DFT results

Compound; System; Functional; Result
H/Si(111) (initially one H atop each surface Si) with 0.9 × 10¹⁴ cm⁻² of the H replaced by I; recoil ejection of I from the surface, 4.247 eV primary knock-on atom I in the topmost position, 1 I–Si bond to the slab, directed along the normal toward vacuum, 1.15 nm² cell, 0 K, one simulation; r²SCAN molecular dynamics; "local magnetic moment in the atomic spheres of the I at 20.59 fs 0.00 Bohr magnetons; local magnetic moment in the atomic spheres of the I at 44.79 fs 0.00 Bohr magnetons; local magnetic moment in the atomic spheres of the I at 73.39 fs 0.00 Bohr magnetons; local magnetic moment in the atomic spheres of the I at 108.59 fs 0.00 Bohr magnetons; local magnetic moment in the atomic spheres of the I at 156.99 fs 0.40 Bohr magnetons"
initially adsorbate-free Cu(111) slab with I added at an areal density of 4.6 nm⁻²; recoil ejection of I from the surface, outermost I atom with 3 I-Cu bonds to the surface, 3.092 eV recoil along the outward surface normal, 0.66 nm² cell, 0 K, single trajectory; r²SCAN molecular dynamics; "local magnetic moment in the atomic spheres of the I at 24.76 fs 0.00 Bohr magnetons; local magnetic moment in the atomic spheres of the I at 53.92 fs 0.00 Bohr magnetons; local magnetic moment in the atomic spheres of the I at 88.66 fs 0.00 Bohr magnetons; local magnetic moment in the atomic spheres of the I at 124.53 fs 0.00 Bohr magnetons; local magnetic moment in the atomic spheres of the I at 178.34 fs 0.00 Bohr magnetons; local magnetic moment in the atomic spheres of the I at 250.08 fs 0.00 Bohr magnetons"